Calculated properties

* subsurface interstitial O under the Pd(111) surface, the most weakly bound atom of an adsorbed layer of 10.1 O atoms/nm² (6 per cell), with the others left on the surface, most stable site 2.15 to 4.3 Å deep: r2SCAN+rVV10 on rescaled rev-vdW-DF2 geometries (remark: the same calculation in rev-vdW-DF2 missed its lab check on pure metals) energy relative to O on the surface 0.64 eV
* atomic oxygen incorporated interstitially just below the (100)-oriented Cu surface, 3 O adatoms per cell (5.1 nm⁻²), the most weakly bound one moved to its preferred subsurface site no deeper than 2.15 Å while the rest remain adsorbed: rev-vdW-DF2 (remark: this method missed its lab check on pure metals) energy relative to O on the surface 1.14 eV